r²SCAN gives the $\mathrm{Cd_{C}}$ defect in cubic diamond (carbon) a distance from the Cd atom to its nearest neighbour, C (charge 0) of 1.89 Å, a displacement of the Cd atom from the lattice site (charge 0) of 0.04 Å, a distance from the Cd atom to its nearest neighbour, C (charge -1) of 1.90 Å, a displacement of the Cd atom from the lattice site (charge -1) of 0.03 Å, a distance from the Cd atom to its nearest neighbour, C (charge -2) of 1.90 Å and a displacement of the Cd atom from the lattice site (charge -2) of 0.01 Å.